First-principles data

At the r²SCAN level, an O atom (neighbours Zn at 1.93 Å (which has 3 O), Zn at 1.97 Å (4 O), In at 2.11 Å (5 O), Zn at 2.26 Å (4 O); 3.2 Å from the defect) at interstitial H (charge -1; as H on metal; nearest metals Zn at 1.7 Å, Zn at 1.8 Å, In at 3.1 Å, In at 3.4 Å and Zn at 3.7 Å) in low-density a-InGaZnO$_{4}$ (ρ = 5.24 g/cm³) (remark: not checked against measurements; a learned potential made the glass; the structure isn't a minimum in HSE06; usually not the lowest form at this charge; includes a lasting rearrangement of the glass; without the cell's charged background, about 0.2 eV higher per unit of positive charge; with the core hole its sign may differ) shows a ΔE$_{B}$(O 1s, initial state) with respect to the pristine-film O average of 0.03 eV and an initial-state contribution to the O 1s binding energy shift, referenced to the same atom with no defect present of 0.62 eV.